V6O13 (space group Fmmm) by r²SCAN → nearest-neighbour V–O distance 1.64 Å
Ba2AlTaO6 (space group Fm-3m), at 600 K by r²SCAN → 50% thermal conductivity accumulation frequency 75 cm⁻¹, 90% thermal conductivity accumulation frequency 316 cm⁻¹